Simulation summary

When FeCu2Al4 [R-3m] (R-3m order with 100% unlike pairs) is calculated with PBEsol, the computed bandgap energy is 0.0 eV.
We ran WC on a sheet of Ge2S3Te (+1.6% biaxial strain in its plane) and found that its computed bandgap energy is 0.0 eV.
When Al2PAs [R3m] (-2.4% biaxial strain in the (10-10) plane, other dimensions held) is calculated with evGW0@r2SCAN, the computed bandgap energy is 2.0 eV.
We ran HSE12s on magnesium cadmium tin sulfide (Mg4CdSnS6) [#10] and found that its computed bandgap energy is 1.2 eV.
When niobium silicide (Nb3Si2) [#127] (at a pressure of 15 GPa) is calculated with vdW-DF3-opt1, the computed bandgap energy is 0.0 eV.
We ran PBEsol on β-trisilicon tetranitride ([0001] axis strained by -2.4%, remaining dimensions unchanged) and found that its computed bandgap energy is 4.4 eV. As measured, unstrained Si3N4 (amorphous) has a band gap of 5.0 eV (stoichiometric).
We ran r2SCANh on bismuth yttrium iron oxide (BiY2FeO6) [#146] (remark: not the ground state) and found that its computed bandgap energy is 2.4 eV.
We ran LDA on CuSc3SiS7 [#173] (remark: doubtful: the k-points may have missed a band edge, or a crossing of bands) and found that its computed bandgap energy is 1.5 eV.